DFT results

KPb3SbTe5 in R3m, rhombohedral by r2SCAN+rVV10 (remark: without LO-TO splitting) -> maximum zone-center phonon frequency (no LO-TO splitting) 154 cm-1
Pb6(Te2O6)(TeO3)2Br4 in C2/m, monoclinic by G0W0 with spin-orbit coupling -> theoretical Eg 3.97 eV
dimolybdenum phosphide in P6_3/mmc, hexagonal by DFT (r2SCAN) -> volumetric mass density 8.29 g/cc, decomposition energy ΔEd (compound minus competing phases) 165 meV atom⁻¹, cohesive energy 5.19 eV per atom, total DOS at the Fermi energy 0.59 per eV per atom
lanthanum oxyselenide in P-3m1, trigonal by DFT (r2SCAN) -> ΔHf -3.40 eV per atom